First-principles data

r2SCAN+rVV10 predicts that Na3CuSb3 (space group C2/m) has a volume per atom of 25.5 Å³ per atom.